Calculated properties

tetragonal HfY2P3 (I4/mmm) by r²SCAN → lattice constant a 3.905 Å, lattice constant c 16.48 Å, density 5.936 g/cm³, mean distance to the nearest neighbour 2.695 Å, shortest distance between two atoms 2.642 Å
tetragonal Be2SrPAs (I4mm) by r²SCAN → lattice constant a 3.736 Å, lattice constant c 12.69 Å